Task: estimate the rev-vdW-DF2 with HSE06 band edges result for substitutional sulfur on the tellurium site in cadmium(II) telluride (with the pure elements as reservoirs) (remark: not checked against measurements).
Answer: defect formation energy with EF halfway between the VBM and CBM -0.42 eV and favoured charge state with the Fermi energy at the middle of the band gap 0.00 e

Q: What does DD-RSH-CAM + a hydrogenic model with r2SCAN's band mass give for substitutional lithium on the bismuth site in paraguanajuatite (bismuth triselenide) (remark: spin-orbit coupling matters here, and is left out; this method missed its lab check)?
A: The ε(-/0) − Ev is 0.00 eV, the Ec − ε(-/0) is 0.75 eV, the ε(2-/-) − Ev is 0.00 eV and the Ec − ε(2-/-) is 0.75 eV.

Q: What does r2SCAN+rVV10 give for the reaction O-BCl2* + H2O → O-BCl(OH)* + HCl (co-reactant's ligand exchange; following O-H* + BCl3 → O-BCl2* + HCl; the grafted B is bonded to two O of the surface) on hydroxylated m-HfO2(-111) surface with 2.3 nm⁻² terminal and 2.3 nm⁻² bridging OH (1.31 nm² cell) (remark: not checked against measurements; the reference surface relaxed to a lower form)?
A: The energy change on reactant adsorption (adsorbed minus separated) is -1.30 eV and the reaction energy from separated reactants to separated products at the most favorable site found is -0.28 eV.

Q: What does ωB97M-V/SMD//B3LYP-D4 give for the aqueous cleavage of the Si-O bond of Si(OH)3-OAl(OH)3⁻ (a cluster model of a silicate of Al) by F⁻ (3 further explicit waters, etchant at 1 mol/L, associative path) (remark: this method missed its lab check; continuum solvation is poor at so high a charge; the metal has fewer neighbors than in many solids, so may react far more easily than its film; the metal may hold too few waters; forms with a further bridge, which can be much lower, were left out)?
A: The activation free energy at 25 °C (largest rise from the reactants or any earlier minimum) is 89.9 kJ mol⁻¹ and the log10 of the per-bond transition state theory rate in s⁻¹ at 25 °C in 1 M etchant is -3.0.